DFT results

According to r2SCAN+rVV10, a freestanding WSe₂ monolayer with adsorbed HBr (coverage 0.66 per nm², intact) has a length of the shortest Br-H···Se H-bond, measured from the adsorbate H atom to the acceptor of 2.54 Å and a maximum adsorption-induced Br–H bond length change of 0.012 Å.

At the r2SCAN+rVV10 level, benzotriazole adsorbed on hydroxylated α-Al2O3(0001), with 15.3 bridging OH per nm² (coverage 0.73 per nm², intact) shows a length of the shortest N-H···O H-bond, measured from the adsorbate H atom to the acceptor of 1.89 Å and a maximum adsorption-induced N–H bond length change of 0.026 Å.